## substrate-free Hf$_{0.5}$Zr$_{0.5}$O$_{2}$ film 2 cation layers thick, cut parallel to the (010) plane of the antipolar Pbca crystal, indices based on a 10.0 × 5.2 × 5.1 Å unit cell, layered Hf/Zr ordering, bare surfaces
r2SCAN+rVV10 results
remark: not checked against measurements; the film left that phase as it relaxed, and what it became depends on the search
effective coordination number in cation layer 1 (counted from the face with the higher vacuum level): 5.2
effective coordination number in cation layer 2 (counted from the face with the higher vacuum level): 5.3

## freestanding (001)-oriented tetragonal HfO$_{2}$ (P42/nmc) thin film with a thickness of 12 cation layers, indices in the a, b, c = 3.6, 3.6, 5.2 Å setting, adsorbate-free
r2SCAN+rVV10 results
remark: not checked against measurements
effective coordination number in cation layer 1 (counted from the surface, mean of both faces): 4.6
effective coordination number in cation layer 2 (counted from the surface, mean of both faces): 5.9
effective coordination number in cation layer 3 (counted from the surface, mean of both faces): 6.4
effective coordination number in cation layer 4 (counted from the surface, mean of both faces): 6.6
effective coordination number in cation layer 5 (counted from the surface, mean of both faces): 6.7
effective coordination number in cation layer 6 (counted from the surface, mean of both faces): 6.7

## a free-standing (001) film of 6 cation layers cut from polar orthorhombic (Pca21) ZrO2, polar axis c, with 2 × (O replaced by NH) on each face per 27 Å² cell, faces named by its polarization as cut
r2SCAN+rVV10 results
remark: not checked against measurements; the film left that phase as it relaxed, and what it became depends on the search
effective coordination number in cation layer 1 (counted from the polarization's positive face): 4.9
effective coordination number in cation layer 2 (counted from the polarization's positive face): 6.4
effective coordination number in cation layer 3 (counted from the polarization's positive face): 6.6
effective coordination number in cation layer 4 (counted from the polarization's positive face): 6.6
effective coordination number in cation layer 5 (counted from the polarization's positive face): 6.4
effective coordination number in cation layer 6 (counted from the polarization's positive face): 4.9